First-principles data

Si dangling bond (backed by three C) with Sb in place of the Si near the interface of nitrided SiO2 on the polar faces of 4H-SiC, 0.7 Å from interface 1 into the 4H-SiC, Si-face (0001) 4H-SiC in contact with nitrided SiO2 by HSE (remark: one site in one model; not checked against measurements) => passivation reaction energy (negative if exothermic) exchanging atoms with rhombohedral Sb and Si (Fermi level at mid-gap of 4H-SiC) 0.46 eV